According to PBEsol ΔSCF on r2SCAN geometries, an O atom (bonded to 3 Al at 1.73 to 1.90 Å; 2.8 Å from the defect's centre; 3.5 Å into the amorphous Al2O3 from the electrode's outer plane) at interstitial O (1.7 Å into the amorphous Al2O3 from the electrode's outer plane) in a stack of TiN(001)/a-Al2O3/TiN(001) stack with 5.2 extra O atoms per nm² (remark: atoms' shifts narrowly missed their lab check; one small model of the interface; the stack has a lower, rebuilt form; includes a wider rearrangement of the stack; atoms move off their sites) has a core-level O 1s binding-energy shift (relative to the same atom without the defect) of 0.06 eV, an initial-state part of the O 1s shift (relative to the same atom without the defect) of -0.85 eV and a final-state (screening) part of the O 1s shift (relative to the same atom without the defect) of 0.91 eV.